bare ruthenium(0001), reaction HfCpCl3 → Hf(C5H5)Cl2* + Cl* (HfCpCl3 = trichloro(cyclopentadienyl)hafnium) at a full inhibitor layer of bis(dimethylamino)dimethylsilane (bound by SiMe2(NMe2)2 → SiC6H17N2* + ½ H2; 1.9 per nm²), lateral cell area: 1.57 nm² / r²SCAN+rVV10 (remark: the inhibitors move aside, over an unknown barrier) / reacting Hf-Cl distance at the transition state: 2.85 Å / reacting Hf-Ru distance at the transition state: 2.69 Å / reacting Cl-Ru distance at the transition state: 2.59 Å
bare copper(111), reaction HfCl4 → HfCl3* + Cl* at a full inhibitor layer of diethyl sulfide (bound by Et2S → C4H9S* + ½ H2; 2.7 per nm²), lateral cell area: 1.48 nm² / r²SCAN+rVV10 (remark: the inhibitors move aside, over an unknown barrier) / reacting Hf-Cl distance at the transition state: 3.60 Å / reacting Cl-Cu distance at the transition state: 2.77 Å
bare tungsten(110), reaction HfCl4 → HfCl3* + Cl* at a full inhibitor layer of ethanethiol (bound by EtSH → C2H5S* + ½ H2; 6.1 per nm²), lateral cell area: 1.48 nm² / r²SCAN+rVV10 (remark: an unconfirmed saddle; other bonds change too; the inhibitors move aside, over an unknown barrier) / reacting Hf-Cl distance at the transition state: 3.37 Å / reacting Cl-W distance at the transition state: 3.43 Å